First-principles data

compound; symmetry; functional; remark; energy of mixing from YCuSi and ScCuSi in the P63/mmc structure [meV/atom]
YScCu2Si2; Imm2, no. 44; PET-OMat-S (machine-learned potential); doubtful: the cell and its end members may not have kept one structure; 21.71